Calculated properties

Task: estimate the HSE06 result for Ba₃TeO₆ (barium orthotellurate) (space group P1̄).
Answer: formation energy per atom -2.31 eV atom⁻¹

Task: estimate the learned potential, on a structure that it relaxed and DFT didn't result for a (112)-oriented ScCoGa₅ surface (space group P4/mmm).
Answer: nitrogen adsorption energy predicted by a machine-learning interatomic potential on a structure optimised by the potential rather than by DFT -0.41 eV, N₂ adsorption energy from a machine learning potential (structure relaxed with that potential, not DFT) -0.51 eV and MLIP-predicted ΔE_N* − ΔE_N₂* on a structure relaxed with the MLIP only 0.10 eV

Q: What does r²SCAN give for HfZr5N4 (space group C2/m)?
A: The formation energy per atom is -1.57 eV atom⁻¹.

Measurements on Sn3N4 (γ, spinel, Fd-3m) find a band gap of 1.55 eV.
Q: What does HSE06 give for Sn₃N₄ (tin(IV) nitride) (space group I4̄3d)?
A: The calculated E_gap is 1.30 eV.

Task: estimate the r²SCAN result for BaLa₃Cu₄O₁₂ (space group Im3̄).
Answer: magnetic moment 0.00 μB/atom

Q: What does r²SCAN give for a (001)-oriented WOs₅Al₇ surface (space group I4mm)?
A: The surface energy per unit area is 1.70 J/m².

Q: What does r²SCAN give for CuAl2-type iron distannide?
A: The density is 8.42 g/cm³, the ΔE vs. competing phases is 127 meV/atom, the cohesive energy is 3.57 eV atom⁻¹ and the DOS(E_F) is 0.19 per eV per atom.

Q: What does r²SCAN give for Zn₂SnGe₂O₈ (space group C2/c)?
A: The atomic volume is 11.1 Å^3/atom.